{"compound": "non-crystalline SiO₂ with 4.1 surface OH groups per square nanometer", "system": "dimethylbis(methylcyclopentadienyl)hafnium adsorbed on a full inhibitor layer of acetic acid (bound by AcOH + OH* → C2H3O2* + H2O; 3.4 per nm²), 1.45 nm² slab cell, gas phase at 10 Pa", "method": "transition-state theory on rev-vdW-DF2//r2SCAN+rVV10", "remark": "not checked against measurements; one patch of a glass that a learned potential made; the slab has a lower form; with estimated vibrations", "common logarithm of the fraction of sites occupied by the intact molecule at equilibrium at 250 °C, disregarding reactions": -7.7}